1. Ga2SbP in I-42d, temperature: 900, bands: hse06, carriers: electrons, doping: 19: perturbation theory (r²SCAN) ε∞ used in AMSET 12.3
2. CdGeN2 in I-42d, temperature: 300: r2SCAN meta-GGA lattice thermal conductivity along the most conductive direction at 300 K (BTE, r2SCAN) 28.04 W/(m K), lattice contribution to the thermal conductivity at 300 K (directional average, single isotope per element, r2SCAN + BTE) 28.34 W/(m K), fractional four-phonon contribution to the inverse lifetime of heat-carrying phonons at 300 K from Boltzmann transport theory at the r2SCAN level 4.9 %, κ-weighted median phonon MFP (r2SCAN, BTE, 300 K) 370.6 nm, aa component of the lattice thermal conductivity tensor at 300 K (BTE with r2SCAN force constants) 28.04 W/(m K), lattice thermal conductivity along the b axis at 300 K (BTE, r2SCAN) 28.04 W/(m K)
3. IrPTe in Pbca: r2SCAN meta-GGA elastic shear modulus 101 GPa, tensile modulus 250 GPa
4. MgNiO2 in P4/mmm, temperature: 300, grain: 20: Boltzmann equation in PET-OMat, on a structure that the potential relaxed and DFT didn't (remark: without scattering by spins) isotropic average of the lattice thermal conductivity κl at 300 K from MLP-based BTE calculations 32.98 W/(m K), lattice contribution to the thermal conductivity at 300 K, maximum over all directions (Boltzmann transport, machine-learnt potential) 34.03 W/(m K), smallest eigenvalue of κ_lat (ML potential, phonon BTE, T = 300 K) 30.88 W/(m K), highest-to-lowest directional ratio of lattice thermal conductivity κl at 300 K obtained by solving the BTE with a machine learning potential (MLP) 1.10, κL,avg (300 K, isotopically pure, BTE, MLIP) 34.24 W/(m K), aa component of the lattice thermal conductivity tensor at 300 K (phonon Boltzmann equation, ML interatomic potential) 34.03 W/(m K)
5. Y2Bi2O7 in P21: r2SCAN meta-GGA elastic shear modulus 51 GPa, tensile modulus 132 GPa
6. BaInO in P4/mmm: r2SCAN meta-GGA theoretical density 6.42 g/cm3, energy relative to the most stable decomposition products 99 meV atom⁻¹, atomisation energy per atom 4.19 eV per atom, electronic DOS g(EF) 0.18 per eV per atom
7. InTi3N2 in P63/mmc: linear response in r²SCAN electron-phonon interaction constant λ 0.66
8. KAcS2(1 0 3) slab in P4/mmm: r²SCAN+rVV10 (remark: perhaps lowered by a distortion) E_surf 0.58 J/m^2